{"formula": "boron-doped amorphous silica (4 B per 15 Si, Si30B8O72 supercell)", "case": "reaction Si-O + HF → Si-F + H-O of one molecule with one Si-O bond, product of attack on a representative 1.63 Å Si–O bond, attacked Si initially coordinated by 4 O, leaving O by 2 Si at 126° to that bond", "xc": "r²SCAN+rVV10", "remark": "the glass is a bond-switching model", "Bader charge of the attacked Si [e]": 3.27, "Bader charge of the leaving O [e]": -1.45, "Bader charge of the molecule's F [e]": -0.86, "Bader charge of the transferred H [e]": 0.66}